Calculated properties

r2SCAN+D3(BJ) run on TiSnPtS6 (space group P3m1, no. 156) finished: volume = 20.4 Å³/atom